crystal	system	method	remark	result
polar orthorhombic (Pca21) HfO2	(101) film at -3% biaxial strain, single domain, axis 1 the long one and 3 along the polarization as counted from fluorite	r2SCAN meta-GGA	not checked against measurements	elastic modulus C11 443 GPa; elastic modulus C22 408 GPa; elastic modulus C33 417 GPa; elastic modulus C23 145 GPa; elastic modulus C13 134 GPa; elastic modulus C12 193 GPa
non-crystalline Ga-Zn oxide of metal composition Ga:Zn = 1:1	Ga atom (bonded to 4 O; 3.00 Å from the defect) at an O vacancy holding two H (charge +2; as one H on metal and a hydroxyl; the missing O was bonded to 2 Ga and 2 Zn; nearest metals Ga at 1.8 Å, Zn at 2.6 Å, Zn at 2.9 Å, Ga at 3.0 Å and Zn at 3.1 Å)	HSE06 on r2SCAN geometries	such values missed their lab check; a learned potential made the glass	quadrupole interaction constant C_Q of the ⁷¹Ga nucleus -26.5 MHz